First-principles data

## low quartz (O2Si), pair made of Si-site Al and O-site F, q = 0, point group C1
HSE06 at r2SCAN's lattice results
average distance between the defect Al atom and 3 neighboring O atoms: 1.688 Å
F-Si bond distance at the defect site: 1.649 Å